[r2SCAN] Pb2Bi (space group P-3m1): crystal density = 11.02 g/cm^3, formation energy with respect to competing phases = 83 meV atom⁻¹, atomization energy per atom = 2.56 eV/atom, DOS(EF) = 0.54 per eV per atom
[r2SCAN] Ca3B7C11 (space group Amm2): crystal density = 2.25 g/cm^3, atomization energy per atom = 6.62 eV/atom, DOS(EF) = 0.198 per eV per atom